Computed values

Crystal & Space group & Theory & Shear modulus [GPa] & Young's modulus [GPa] \\
\hline
MgAl2Se4 & Pc & r²SCAN+rVV10 & 21 & 53 \\
Sn₄AuNi₂ & R-3m, No. 166 & DFT-r2SCAN & 44 & 115 \\